Calculated properties

Within SCAN, MgZnSc₄Se₈ (F4̄3m, #216) (remark: doubtful: it includes the strain energy of another functional's geometry) is found to have an energy of mixing from MgSc2Se4 and ZnSc2Se4 in the I41/amd structure of 1.981 meV/atom.
A Sr substitutional on Y (Sr_Y) (site 3 of 3) in Y₃Sc₂InN₆ (P3m1, #156) (1 in 9) was studied in PET-OMAD-S+D3(BJ) (machine-learned potential), where its substitution energy equals 3.0 eV.
Within optB88-vdW, face-centered cubic elemental ruthenium(311) surface (6.9 Å film) is found to have a work function of 4.8 eV. Measurements on Ru (hcp, P63/mmc) find a work function of 4.52 eV (photoelectric).
Si substituting for C in Ti3AlC2 (P63/mmc) (1 in 16) was studied in MACE-MPA-0 (machine-learned potential), where its substitution energy equals 3.5 eV.
A neutral N interstitial in willemite-II Si3N4 (I-43d) (28-atom cell, Si-rich) was studied in PBEsol, where its formation energy equals 6.7 eV.
Within revTPSS, a neutral H interstitial in Mo4SSe7 (Pm) (24-atom cell, from the pure elements) (remark: doubtful: it includes the strain energy of another functional's geometry) is found to have a formation energy of 1.2 eV.
The (100) surface of Co3Ag (Pmmn) (6.2 Å film) was studied in PBEsol, where its net magnetic moment equals 1.3 μB/atom.
The (110) surface of FeCo2Ni (P4/mmm) (5.2 Å film) was studied in LDA, where its work function equals 4.8 eV.
Within PBEsol, an O substitutional on N (O_N) (next to 3 Ge and 1 Zr) in Zr₃Ge₃N₈ (R3̄m, #166) (1 in 16) is found to have a substitution energy of -2.2 eV.
Within PBE+D4, CaMgSiCO6 (R3) (remark: doubtful: it includes the strain energy of another functional's geometry) is found to have an energy of mixing from CaMgC2O6 and CaMgSi2O6 in the R-3 structure of 99.72 meV/atom.
Within PBEsol, the (110) surface of SnGe (F-43m) (8.6 Å film, hydrogen-capped) is found to have an electron affinity of 3.8 eV.
An atomically thin sheet of Sn₅S₃Se₇ (Cm, #8) (1 layer) was studied in PBE+D3(BJ), where its hole mass (harmonic mean over directions) equals 0.333 m_e.
A Pb substitutional on Na (Pb_Na) in TlNaF₂ (R3̄m, #166) (1 in 7) was studied in PBEsol (remark: doubtful), where its change in volume per atom equals 3.803 %.
β-Ga2Se3 (Cc) was studied in HSE06@PBE, where its computed smallest direct gap equals 1.950 eV. Experimentally, it has a band gap of 1.98 eV (β, 300 K, electrical).
Within PET-MAD-S 1.6 (machine-learned potential), In5SbPAs3 (P1) is found to have a volume of 29 Å³/atom.
ScTaGaAl(110) surface (Pmm2, #25) (9.4 Å film) was studied in PBE, where its work function equals 4.3 eV.